Q: What does LDA give for Y2Ir3Si5 (space group Ibam)?
A: The elastic shear modulus is 71 GPa and the E is 189 GPa.